With MACE-MPA-0 (machine-learned potential), we obtain for Hf2Ti2Ru (#166) a C44 of 51.50 GPa, a Hill-averaged Poisson ratio of 0.344, a polycrystalline longitudinal sound velocity of 4.360 km/s, a transverse sound velocity v_t of the polycrystalline aggregate of 2.124 km/s and a Debye temperature derived from elastic moduli of 271.4 K.
With PET-OMat-S (machine-learned potential), we obtain for Cd6ZnS7 (#160) a C44 of 15.98 GPa, a Hill-averaged Poisson ratio of 0.348, a polycrystalline longitudinal sound velocity of 4.189 km/s, a transverse sound velocity v_t of the polycrystalline aggregate of 2.025 km/s and a Debye temperature derived from elastic moduli of 230.8 K.
Calculations on SrBaTi2N4 (#99) with PET-OMat-S (machine-learned potential) yield a C44 of 52.27 GPa, a Hill-averaged Poisson ratio of 0.310, a polycrystalline longitudinal sound velocity of 5.923 km/s, a transverse sound velocity v_t of the polycrystalline aggregate of 3.108 km/s and a Debye temperature derived from elastic moduli of 414.2 K.
With PET-OMAD-S (machine-learned potential), we obtain for Ta3TiV2C6 (P3m1) a C44 of 203.8 GPa, a Hill-averaged Poisson ratio of 0.250, a polycrystalline longitudinal sound velocity of 7.018 km/s, a transverse sound velocity v_t of the polycrystalline aggregate of 4.051 km/s and a Debye temperature derived from elastic moduli of 620.8 K.